DFT results

We ran MACE-MPA-0 (machine-learned potential) on monoclinic Au2In3Sb3P2 [C2/m] and found that its elastic Debye temperature θ_D is 166.9 K.
We ran r2SCAN on rhombohedral Cu7Nb6 [R-3m] and found that its DOS within ~0.4 eV of E_F is 0.960 states/eV per atom.
When a monoclinic FeCr4(010) slab [C2/m] (8.0 Å thick film) is calculated with MACE-MPA-0 (machine-learned potential), the specific surface energy is 2.75 J m⁻².
We ran PET-MAD-S 1.6 (machine-learned potential) on the (100) surface of Zr2Si [I4/mmm] (9.7 Å film) and found that its specific surface energy is 1.86 J m⁻².
When TeP2O6ClF [P3] is calculated with rev-vdW-DF2 (remark: doubtful: two programs disagree under rev-vdW-DF2), the orientationally averaged effective hole mass (harmonic average) is 2.530 m₀.
We ran rev-vdW-DF2 on NbPtS2TeSe [P1] (remark: doubtful: it relaxed to a cell whose proportions differ from the given one's by over 8%) and found that its DOS within ~0.4 eV of E_F is 0.509 states/eV per atom and its NbPtS2Se2–NbPtS2Te2 mixing energy (Cm endmembers as reference) is 3.808 meV per atom.
We ran HSE06 on a substitutional H impurity at the F site (H_F) in a sheet of ZrP2O6F2 (site fraction 1/6) (remark: doubtful) and found that its E_vac − E_VBM is 8.69 eV.
We ran PET-MAD-S 1.6+D3(BJ) (machine-learned potential) on orthorhombic AsNF2 [Cmc21] and found that its ΔE_f is -1.09 eV per atom.
When tetragonal InMn [P4/mmm] is calculated with r2SCAN (remark: doubtful), the stiffness matrix element C44 is 36.32 GPa, the Poisson's ratio from the Hill-averaged bulk and shear moduli is 0.209, the longitudinal sound velocity v_l (polycrystalline) is 3.558 km/s, the transverse sound velocity v_t of the polycrystalline aggregate is 2.158 km/s and the elastic Debye temperature θ_D is 268.1 K.
When tetragonal PdCo3Fe4 [I41/amd] is calculated with PET-OMat-S (machine-learned potential), the Voigt–Reuss–Hill shear modulus is 36.99 GPa, the Hill-averaged Young's modulus is 103.4 GPa, the stiffness matrix element C11 is 174.8 GPa, the stiffness matrix element C12 is 171.3 GPa, the stiffness matrix element C13 is 158.7 GPa and the stiffness matrix element C33 is 195.6 GPa.
When a tetragonal AgZr4Hf(110) slab [P4/mmm] (8.8 Å thick film) is calculated with PET-OMat-S (machine-learned potential), the specific surface energy is 1.46 J m⁻².
When a monoclinic CoSc2Si2(010) slab [C2/m] (5.9 Å thick film) is calculated with HSE06, the calculated band gap E_g is 0.00 eV.
When tetragonal Sn2NiPd9 [P4/mmm] is calculated with rev-vdW-DF2 (remark: not the ground state; doubtful), the DOS within ~0.4 eV of E_F is 1.058 states/eV per atom.
When a substitutional F impurity at the O site (F_O) (6-fold site) in tetragonal TiSrO3 [I4/mcm] (4.17% F-doped) is calculated with r2SCAN (remark: doubtful: the moment doesn't fit the electron count, so bands are partly filled on this k-mesh), the net spin magnetization integrated over the cell is 0.621 μ_B and the largest on-site spin moment is 0.107 μ_B.
We ran BEEF-vdW on a neutral Fe-on-Pd antisite (next to 4 Fe and 8 Pd) in FePd7 [I4/mmm] (32-atom cell, Fe-rich) (remark: doubtful: it includes the strain energy of another functional's geometry) and found that its formation enthalpy is -0.50 eV.
When a tetragonal Ru5ZrSc4(101) slab [P4/mmm] (12.5 Å thick film) is calculated with PBEsol, the work function is 3.59 eV.